DFT results

We ran an independent-particle absorption spectrum (r2SCAN, shifted to HSE06's gap) on rhombohedral LuAl3O6 [R3] and found that its abs. coeff. (589 nm) is 0.00 per μm, its refractive-index anisotropy at 589 nm is 0.033 and its computed offset of the absorption edge above E_g is 0.11 eV.
When thorutite (thorium titanate) is calculated with an independent-particle absorption spectrum (r2SCAN, shifted to HSE06's gap), the abs. coeff. (589 nm) is 0.00 per μm, the refractive-index anisotropy at 589 nm is 0.044 and the computed offset of the absorption edge above E_g is 0.28 eV.
We ran an independent-particle absorption spectrum (r2SCAN, shifted to HSE06's gap) on tetragonal TaBO4 (tantalum borate) [I4_1/amd] and found that its abs. coeff. (589 nm) is 0.00 per μm, its refractive-index anisotropy at 589 nm is 0.059 and its computed offset of the absorption edge above E_g is 0.18 eV.
When monoclinic CaThNb2O8 [C2] is calculated with an independent-particle absorption spectrum (r2SCAN, shifted to HSE06's gap), the abs. coeff. (589 nm) is 0.00 per μm, the refractive-index anisotropy at 589 nm is 0.104 and the computed offset of the absorption edge above E_g is 0.20 eV.